DFT results

We ran HSE06 ΔSCF on r2SCAN+rVV10 geometries on a Cl atom (in Cl5W; bonded to W; Cl-W 2.27 Å; one of 3 alike) of reacted WCl6 (split into Cl5W (on Hf and O) and Cl (on Hf)) on amorphous HfO2 surface at a coverage of 6.7 OH per nm² (coverage 0.84 per nm²) (remark: its lab check passed, but had no case like this; one small patch, and a learned potential made the glass; other products may be lower; less sure, as electrons probably drifted into a level that the hole pulls down) and found that its Cl 2p3/2 core ionization energy (relative to the vacuum level of the surface with no adsorbate, calibrated using one experimental peak) is 204.33 eV.
When a Cl atom (in ClSb; bonded to Sb) of the adsorbed product of the step O-H* + O-SbCl2* → (O)2SbCl* + HCl (earlier: SbCl3 binds at O-H and loses Cl as HCl) on amorphous SiO2 surface at a coverage of 4.1 OH per nm² (coverage 0.69 per nm²) is calculated with r2SCAN ΔSCF on r2SCAN+rVV10 geometries (remark: its lab check passed, but had no case like this; one small patch, and a learned potential made the glass; the surface is metastable, as it has a lower form; the product may have lower forms; less sure, as electrons probably drifted into a level that the hole pulls down), the Cl 2p3/2 core ionization energy (relative to the vacuum level of the surface with no adsorbate, calibrated using one experimental peak) is 204.97 eV.
When a Cl atom (bonded to 3 Pt of the surface) of the adsorbed product of the step SiCl4 → SiCl3* + Cl* on bare Pt(111) (coverage 0.94 per nm²) is calculated with RPBE ΔSCF on r2SCAN+rVV10 geometries (remark: its lab check passed, but had no case like this; the program warned about the relaxation's electronic state; the product may have lower forms), the E_B(Cl 2p3/2) (E_F = 0, calibrated to one experimental line) is 198.51 eV.
When a Cl atom (in C2H6ClSi; bonded to Si, and to Ti of the surface) of reacted SiMe2Cl2 (split into C2H6ClSi (on Ti) and Cl (on Ti)) on TiN(100) (clean surface) (coverage 0.86 per nm²) is calculated with PBEsol ΔSCF on r2SCAN+rVV10 geometries (remark: its lab check passed, but had no case like this; other products may be lower), the E_B(Cl 2p3/2) (E_F = 0, calibrated to one experimental line) is 199.46 eV.
We ran PBEsol ΔSCF on r2SCAN+rVV10 geometries on a Cl atom (in Cl4Mo; bonded to Mo, and to Ir of the surface; one of 3 alike) of the adsorbed product of the step MoCl5 → MoCl4* + Cl* on bare Ir(111) (coverage 0.98 per nm²) (remark: its lab check passed, but had no case like this; the product may have lower forms) and found that its E_B(Cl 2p3/2) (E_F = 0, calibrated to one experimental line) is 198.47 eV.
When a Cl atom (bonded to Si) of intact adsorbed SiH2Cl2 on bare monoclinic ZrO2(-111) (coverage 0.75 per nm²) is calculated with HSE06 ΔSCF on r2SCAN+rVV10 geometries (remark: its lab check passed, but had no case like this; at best metastable, as a reacted form is lower), the Cl 2p3/2 core ionization energy (relative to the vacuum level of the surface with no adsorbate, calibrated using one experimental peak) is 203.34 eV.